With SevenNet-0+D3(BJ) (machine-learned potential), we obtain for NbTaScYO8 [P2, No. 3] a K_0 of 122 GPa.

With SevenNet-l3i5 (machine-learned potential), we obtain for Sc2AlGa3N6 (scandium aluminum gallium nitride) [C2/m, No. 12] a K_0 of 197 GPa.

Calculations on Al2In2AsPSb2 [Pm, No. 6] with PET-MAD-S 1.6 (machine-learned potential) yield a K_0 of 55 GPa.

Calculations on HfW3O8 (hafnium tungsten oxide) [P1, No. 1] with SevenNet-0 (machine-learned potential) (remark: doubtful: it relaxed to a cell whose proportions differ from the given one's by over 8%) yield a K_0 of 170 GPa.

With PBE, we obtain for Zr2GeSiO8 [I-4, No. 82] a K_0 of 211 GPa.

Calculations on KCsSiF6 [F-43m, No. 216] with SevenNet-l3i5 (machine-learned potential) yield a K_0 of 15 GPa.

With PET-MAD-S 1.6 (machine-learned potential), we obtain for CsBiRe2O8 [P-3m1] a K_0 of 18 GPa.

Calculations on Ti3Ta3Al2C4 [P3m1] with MACE-MPA-0 (machine-learned potential) yield a K_0 of 208 GPa.